DFT results

- ordered Hf$_{0.5}$Zr$_{0.5}$O$_{2}$ in Pc, complex of the O self-interstitial and the O self-interstitial, polar orthorhombic phase, Hf and Zr in alternate (001) planes, charge +1, spin 1/2, about C1 symmetry, nucleus: O with 1 O at 1.32 Å, 2 Hf at 2.15 to 2.20 Å and 1 Zr at 2.82 Å, part of the defect, 1.32 Å from the atom with the most spin: PBEsol on HSE06 geometries (remark: this charge is never the stable one) ¹⁷O Fermi contact term -12.0 MHz, anisotropic part b of the ¹⁷O hyperfine interaction (A∥ = a$_{iso}$ + 2b) -43.9 MHz, quadrupolar coupling constant χ of oxygen-17 -14.3 MHz, N↑ − N↓ in the atom's Voronoi cell 0.251 electrons
- reaction Ru(CH2CHCH2)2(cod)(g) + 5/3 chd(g) → Ru(s) + 5/3 cyclo[CH2CH2CH2CH2CHCH](g) + 14/3 CH2CCH2(g), chd: 1,3-cyclohexadiene, cod: 1,5-cyclooctadiene: CCSD(T) with measured sublimation enthalpies reaction enthalpy at 298 K 5.12 eV
- rutile TiO2 with 1 Hf for Ti in 8 formula units, (110) film clamped to the lattice of IrO2, space group Imm2, the ideal rutile cell's axes a ≤ b: r²SCAN+rVV10 (remark: not checked against measurements; functionals give different space groups; for one orientation of the dopants; the cell is polar, so this may be a frozen ferroelectric's response; undoped rutile TiO2 comes out much too soft; includes local shifts around the defects) ionic polarization calculated from formal charges 25.8 μC/cm²
- aqueous cleavage of the Si-Si bond of Si(SiH3)(CH3)(OH)-SiH3 (a cluster model of silicon with carbon) by HF, 3 further explicit waters, etchant at 1 mol/L, an alternative to the lowest path found, direct path with no adduct: ωB97M-V/C-PCM//B3LYP-D4 (remark: this method missed its lab check) largest free energy barrier at 25 °C measured from the reactants or any preceding minimum 102.1 kJ mol⁻¹
- gaseous AlMe(Me-amd), name: (N,N'-dimethylacetamidinato)(methyl)aluminium: ωB97X-D3(BJ) net Hirshfeld charge on the Al atom 0.27 e, total Hirshfeld charge of the methyl group -0.21 e, Hirshfeld charge on the N,N'-dimethylacetamidinato ligand -0.06 e, spin population (Hirshfeld) of the aluminum atom 0.79, Hirshfeld spin population on the methyl ligand 0.09, Hirshfeld spin population on the N,N'-dimethylacetamidinato ligand 0.12
- isolated neutral Ge–Cs atom pair, lowest electronic state found, head-on collision, by centre-of-mass energy: scalar-relativistic LDA (remark: not checked against measurements) distance of closest approach at 1000 eV 0.665 Å, distance of closest approach at 3000 eV 0.4699 Å
- loss of a C atom from CC(O)O* to the Cu(111) surface, leaving CO$_{2}$* + C*: r²SCAN+rVV10//rev-vdW-DF2 (remark: the same calculation in rev-vdW-DF2 missed its lab check) E$_{TS}$ − E$_{IS}$, with the adsorbed reactant as initial state 0.78 eV
- amorphous multicomponent oxide with In, Ga and Zn cations in a mole ratio of 2:1:1, In atom (with a share of the trapped electrons; neighbours O at 2.12, 2.15, 2.18 and 2.29 Å; nearest metal Ga at 2.66 Å; 1.68 Å from the defect) at an O vacancy holding one H (charge -1; as H on metal; the missing O was bonded to 3 In and 1 Zn; nearest metals Ga at 1.6 Å, In at 1.7 Å, In at 2.4 Å, Zn at 3.0 Å and In at 3.6 Å): r²SCAN (remark: such values missed their lab check, which had only other elements; a learned potential made the glass; metals trap two of the electrons, and in HSE06 such forms are almost never as stable as charge +1) C_Q (e²qQ/h) of ¹¹⁵In -205 MHz, asymmetry η$_{Q}$ of the quadrupole coupling tensor 0.52
- one O atom filling a single Ni vacancy 3.8 Å beneath the Si-terminated (111) facet of NiSi$_{2}$, O relaxes off the site: rev-vdW-DF2 (remark: this method missed its lab check on pure metals) reaction energy for replacing one Ni with O, consuming H$_{2}$O(g) and forming H$_{2}$(g) and ferromagnetic Ni(s) 2.11 eV
- InGaZnO$_{4}$ in a low-density amorphous state at 5.24 g/cm³, In atom (with a share of the trapped electrons; neighbours O at 2.11, 2.15 and 2.18 Å; nearest metal Zn at 2.60 Å; 2.73 Å from the defect) at interstitial H (charge -1; as a hydroxyl; nearest metals Ga at 2.5 Å, Zn at 2.5 Å, In at 2.7 Å, Zn at 3.0 Å and In at 3.1 Å): r²SCAN (remark: such values missed their lab check, which had only other elements; a learned potential made the glass; it may ionize in a larger cell; metals trap two of the electrons, and in HSE06 such forms are almost never as stable as charge +1; includes a lasting rearrangement of the glass; the sign means little, as η is near 1) C_Q (e²qQ/h) of ¹¹⁵In 299 MHz, asymmetry η$_{Q}$ of the quadrupole coupling tensor 0.91
- rutile TiO$_{2}$ with 1 Sc_Ti and 1 H_i per 8-f.u. cell, lowest arrangement found, stress-free, space group P1: r²SCAN+rVV10 (remark: not checked against measurements) mean Ti–X distance (X = bonded atom) 1.946 Å, min. Ti bond length 1.832 Å, Ti effective coordination number 5.6, maximum displacement d$_{max}$ of Ti from its ideal site 0.21 Å, mean Sc–X distance (X = bonded atom) 2.082 Å, min. Sc bond length 2.065 Å
- fcc Ir(111) / L10 TiAl(101) junction, listed from the bottom up, matched at 4:2 surface cells, strained by up to 2.5%, close-packed rows parallel: PBEsol + Landauer transport (remark: the same calculation in r2SCAN missed its lab check on sharp joins of pure metals; an idealized interface; its magnetic state is unsure) AR 1.12 fΩ m², mean reflection coefficient for electrons arriving from the bottom Ir layer 72.5 %, R̄ (incident from the upper TiAl) 42.0 %, area-normalized Landauer conductance 0.5093 ×10¹⁵ S/m²
- diamond cubic Si in Fd-3m, Al on Si's site next to a vacancy of Si, charge -1, spin 1, about D3d symmetry, nucleus: Al with 6 Si at 2.74 to 2.76 Å, part of the defect, 2.74 Å from the atom with the most spin: PBEsol on HSE06 geometries (remark: the ground state is unsure; the isotropic part lacks core polarization) isotropic ²⁷Al HFCC -25.5 MHz, ²⁷Al dipolar hyperfine coupling b (A$_{∥}$ = a$_{iso}$ + 2b) 0.31 MHz
- free-standing 2H-MoTe$_{2}$ monolayer with an adsorbed Ru atom: HSE (remark: the same atoms are lower as another defect; a hybrid suits the metal reservoir poorly; not checked against measurements) formation energy in the 0 charge state from hcp Ru 3.42 eV
- gas-phase reaction SnCl2(OiPr)2 → SnCl2(OiPr) + OiPr: PBE0-D3(BJ) Sn-O bond length to the leaving ligand in the reactant 1.930 Å, total WMBO to the leaving ligand 0.78, relaxed bond force constant k$_{relaxed}$ for the bond that dissociates 353 N/m, q$_{Bader}$(leaving ligand) in the reactant -0.57 e, electronic bond dissociation energy without fragment relaxation 317 kJ mol⁻¹
- cyclo[C(CHCH)CHCHCHCH]* + O* → cyclo[C(CHC)CHCHCHCH]* + OH* on Co(0001): optB88-vdW//rev-vdW-DF2 (remark: the same calculation in rev-vdW-DF2 missed its lab check; close to its periodic image, so may depend on the cell's size) reaction barrier referenced to the separately adsorbed reactants 1.30 eV
- interstitial H in a stack of monoclinic HfO2(010) between Mo(110) electrodes with 5.6 more O per nm², 1.6 Å from the electrode's outer plane at interface 1, 9.4×10¹³ per cm²: LAK (remark: one site in one model; only its sign was checked against measurements) electron injection barrier shift (positive = EWF increase) 0.15 eV
- a-Al$_{2}$O$_{3}$ (7.2 OH/nm²), surface O atom (bonded to H and 2 Al; donating an H bond to O; 2.5 Å below the adsorbate-free surface's top heavy atom) beside reacted MeSO3H (split into CH3O3S (on Al) and H (on O)), coverage 0.90 per nm²: HSE06 ΔSCF on r²SCAN+rVV10 geometries (remark: its lab check passed, but had no case like this; one small patch, and a learned potential made the glass; the surface is metastable, as it has a lower form; other products may be lower) O 1s BE (vs. E$_{vac}$ of the adsorbate-free surface, one-point calibration to experiment) 538.10 eV, O 1s BE shift from the substrate signal 2.11 eV
- gas-phase ion-pair formation e⁻ + VCl3(OEt) → VCl2(OEt)⁺ + Cl⁻ + e⁻: ωB97M-V//ωB97X-D3(BJ) (remark: not checked against measurements) thermochemical onset at 0 K 7.96 eV
- splitting of surface-bound TiF$_{4}$ into adsorbed TiF$_{3}$ and one fluorine adatom on the silicon-terminated (111) face of C54-structure TiSi$_{2}$ precovered with 8.8 extra silicon atoms per square nanometer, 1.36 nm² cell: harmonic transition-state theory on RPBE//rev-vdW-DF2 (remark: DFT didn't follow the whole path; the saddle is mainly another motion than the bond's breaking) 300 °C reverse rate constant per site at unit coverages, log10(k/s⁻¹) 6.8, log10 of the reactive sticking coefficient at 300 °C -12.0
- electron-attachment-induced CO loss from gas-phase RuBr(CO)$_{3}$ giving RuBr(CO)$_{2}$⁻: r²SCAN-D4//ωB97X-D3(BJ) (remark: not checked against measurements) thermochemical onset at 0 K -1.39 eV
- oxygen adatom on palladium (111): GGA-PBEsol (remark: not checked against measurements) ΔE$_{ads}$ from the free atom (negative = exothermic) -5.032 eV
- NiAs-type PtBi in P63/mmc: TASK (remark: not checked against measurements) G/A (ballistic) across (0001) 0.689 ×10¹⁵ S/m², G/A (ballistic) across (10$\bar{1}$0) 0.801 ×10¹⁵ S/m², G/A (ballistic) across (11$\bar{2}$0) 0.816 ×10¹⁵ S/m², G/A (ballistic) across (10$\bar{1}$1) 0.762 ×10¹⁵ S/m², ballistic conductance per area, mean over all planes 0.757 ×10¹⁵ S/m²
- surface-bound CH$_{3}$OH on (001)-oriented, Mo/N-terminated beta-phase Mo$_{2}$N: rev-vdW-DF2 (remark: this method missed its lab check) adsorption energy, with more negative values meaning stronger binding -0.99 eV, formation energy (gas-phase references: CH$_{4}$, H$_{2}$O, H$_{2}$) 0.19 eV
- Al(NMe2)3 adsorbed on hydroxylated anatase TiO2(001), with 4.7 terminal OH per nm², coverage 0.78 per nm², reacted: AlC6H20N3 (with H2 from the surface, on O): RPBE-D3//r²SCAN+rVV10 (remark: not checked against measurements; the real surface's reconstruction is left out; counts from the monomer, though the vapour can be largely dimers; other products may be lower) reaction energy for chemisorption from the gas, with reaction at the surface (negative = exothermic) -3.35 eV
- amorphous-phase CaMgSi$_{2}$O$_{6}$, reaction Si-O + H2O → Si-OH + H-O of one molecule with one Si-O bond, at one 1.61 Å bond picked for a low transition state, with the attacked Si bonded to 4 O, and the leaving O to 1 Si and 3 Ca at angles of 94°, 105° and 136° to the bond: PBE0-D3(BJ) on r²SCAN+rVV10 geometries (remark: a learned potential made the glass) calculated band gap E$_{g}$ at Γ of the pristine host (no molecule present) 6.69 eV, calculated HOMO–LUMO gap of the reactant-complex cell at Γ 6.69 eV
- amorphous multicomponent oxide with In, Ga and Zn cations in a mole ratio of 2:2:1, O atom (of a hydroxyl; neighbours Ga at 1.89 Å (which has 4 O), Zn at 2.15 Å (5 O); H at 0.967 Å; 0.97 Å from the defect) at interstitial H (charge +1; as a hydroxyl; nearest metals Ga at 2.3 Å, Zn at 2.6 Å, Ga at 2.9 Å, In at 3.1 Å and Ga at 3.2 Å): r²SCAN ΔSCF (remark: a learned potential made the glass; includes a lasting rearrangement of the glass; without the cell's charged background, about 0.2 eV higher per unit of positive charge) O 1s core-level shift (CLS) from the mean O binding energy in the pristine film 1.72 eV
- wurtzite BeO in P63mc, As on O's site, charge -1, no free-carrier scattering, 1e20 defects/cm³, averaged over directions: r²SCAN + T-matrix and Boltzmann transport (remark: this method missed its lab check on dopants that give free carriers; the change in the bonds probably reaches beyond the atoms calculated) lattice thermal conductivity κ$_{L}$ at 300 K in the mass-only approximation for defect scattering 182 W/m·K
- BH3 adsorbed on α-cristobalite SiO2(101) with 4.9 single silanols per nm², coverage 0.61 per nm², intact: r²SCAN+rVV10 minimum B-O distance between adsorbate B and surface O 1.65 Å, largest adsorption-induced change in B-H bond length 0.025 Å
- HCO* → CO* + H* on the Si-terminated CoSi$_{2}$(111) surface: harmonic transition-state theory on optB88-vdW//rev-vdW-DF2 (remark: the same calculation in rev-vdW-DF2 missed its lab check on barriers) log10(k$_{f}$/s⁻¹) at 200 °C 4.1, log10(k$_{f}$/s⁻¹) at 300 °C 5.8, log10(k$_{f}$/s⁻¹) at 400 °C 7.1, 300 °C reverse rate constant per site at unit coverages, log10(k/s⁻¹) -0.5
- Si0.5Ge0.5(100)-(2×1), with one H on each dimer atom, etch step (*Si)2GeF2 + HF(g) → (*Si)GeF3 + *SiH (HF breaking the Ge-Si back bond; once the site has reacted with 1 HF), at a site where one Ge atom starts bonded to F at 1.74, F at 1.76, Si at 2.39, Si at 2.39 Å, 1.22 nm² cell: transition-state theory on ωB97M-V//r²SCAN+rVV10 with a CCSD(T) cluster correction (remark: r2SCAN+rVV10 missed its lab check on barriers; one random arrangement of the alloy) log10 r (r in s⁻¹ per free site) from the gas phase at 1 Torr, 25 °C -28.1, log10 r (r in s⁻¹ per free site) from the gas phase at 1 Torr, 250 °C -14.8, log10 r (r in s⁻¹ per free site) from the gas phase at 1 Torr, 600 °C -7.6, lg(k/s⁻¹) at 25 °C, reactant already adsorbed -24.6, lg(k/s⁻¹) at 250 °C, reactant already adsorbed -8.6, lg(k/s⁻¹) at 600 °C, reactant already adsorbed -0.1
- RuCl4 on Ru/Si-terminated RuSi(110) (CsCl prototype): r²SCAN+rVV10//rev-vdW-DF2 (remark: the same calculation in rev-vdW-DF2 missed its lab check on binding energies; may be bound too weakly, as this method favours another spin) harmonic ΔG$_{ads}$ at 200 °C, 10 Pa -3.16 eV, harmonic ΔG$_{ads}$ at 300 °C, 10 Pa -2.87 eV, harmonic ΔG$_{ads}$ at 400 °C, 10 Pa -2.59 eV